Calculated properties

compound  space group  system  functional  remark  ionization potential (IP) [eV]  observed
ZrSnS4  P2/m, no. 10  nanosheet, number of layers: 2  HSE  -  7.22  -
Janus PtSSe  P3m1  sheet, 1 layer  LDA  doubtful  6.49  -
Ba2LaTaO6  C2/m, no. 12  (010) slab, slab thickness = 12.3 Å  GGA-PBEsol  -  4.62  -
BN (boron nitride)  -  nanosheet  GGA-PBEsol  -  5.89  -
CdTeMoO6  P-42_1m, no. 113  nanosheet, number of layers: 2  PBE+D3(BJ)  -  8.03  -
Sn2SSe3  Cm, no. 8  nanosheet, 1 layer thick  LDA  doubtful  6.23  -
tiemannite (mercuric selenide)  -  (110) slab, slab thickness = 10.9 Å  r²SCAN  -  5.48  HgSe (F-43m): ionisation energy = 5.8 eV (photoelectric threshold)
Al3PSb2  Imm2  (100) surface, 10.5 Å film  HSE06@PBE  -  5.46  -
SnPtTeSSe2  -  nanosheet  GGA-PBE  doubtful  5.29  -
Bi2Sb2Se3Te3  C2/m, no. 12  nanosheet, number of layers: 2  PBE+D3  -  5.10  -
Cd2ZnTe3  P3m1, no. 156  (11-20) slab, slab thickness = 6.9 Å  GGA-PBE  -  5.29  -
Ga2AlN3  Imm2  (010) surface, 18.9 Å film  PBE+D3(BJ)  -  5.88  -